[PET-OMAD-S (machine-learned potential)] Bi-I, (0001)-oriented surface, 15.5 Å slab: surface formation energy = 0.28 J/m²; vs experiment: Bi (phase not stated): mean surface energy = 0.55 J/m² (523 K, approximate value)
[DFT (PBEsol)] BiSnSbTe₄, neutral Te-on-Bi antisite defect in a sheet, 28-atom simulation cell, with respect to the elemental phases (remark: doubtful: it includes the strain energy of another functional's geometry): formation enthalpy = 1.43 eV
[PBE+D3] monoclinic AlInS₃ (space group No. 8), 2D sheet, thickness 1 layer: reciprocal of the direction-averaged inverse hole effective mass = 0.535 m_e
[r2SCAN meta-GGA] trigonal ZnCd₂HgO₄ (space group No. 156) (remark: doubtful: it includes the strain energy of another functional's geometry): formation energy from the elements = -1.00 eV per atom
[DFT (PBE)] monoclinic GaB₄P₅ (space group No. 8), Te-for-P substitution (site 3 of 5), substituted fraction x = 1/15: calculated largest Eg near the Fermi energy = 0.375 eV, calculated energy of the lowest unoccupied state relative to the highest occupied state = 0.000 eV
[r2SCAN meta-GGA] orthorhombic TiHf₂N₃ (space group No. 71) (remark: doubtful: it includes the strain energy of another functional's geometry): formation energy from the elements = -1.97 eV per atom
[DFT-LDA] tetragonal Cu₂NI (space group No. 119), neutral N vacancy, calculated in a cell of 36 atoms: average DOS within approximately ±0.4 eV of the Fermi level = 0.641 states/eV per atom
[revPBE] In2GaTe2Se (space group P3m1), (11-20) surface, 8.4 Å film: average DOS within approximately ±0.2 eV of the Fermi level = 0.215 states/eV per atom
[PBE+D3(BJ)] WMoSe3Te (space group Pmn21), sheet, 1 layer: calculated direct gap Eg,dir = 1.335 eV
[DFT (PBE)] γ-CuTi (space group No. 129), (001)-oriented surface, 5.8 Å slab (remark: doubtful: it includes the strain energy of another functional's geometry): surface formation energy = 2.65 J/m²
[PET-MAD-S 1.6 (machine-learned potential)] CaF2 (space group Pnma), (001) surface, 10.4 Å film: surface formation energy = 0.67 J/m²; vs experiment: CaF2 (Fm-3m): surface energy = 0.45 J/m² (experimental)
[AM05] monoclinic Si₅C₃Sn₂ (space group No. 8) (remark: doubtful: it includes the strain energy of another functional's geometry): formation energy from the elements = 0.28 eV per atom